First-principles data

Crystal & System & Method & Remark & Lowest-formation-energy charge state with the Fermi level at the valence band edge of amorphous Si₃N₄ [e] & q(E_F = E_CBM), a-Si₃N₄ [e] \\
\hline
V_N near the SiO₂/Si₃N₄ interface & at a depth of 1.1 Å in amorphous SiO₂ from interface 1, 3-fold coordinated by Si & HSE & one site in one model; shallow levels aren't counted; the defect moves or rebonds away from this site; probably a metastable form & 1 & -1 \\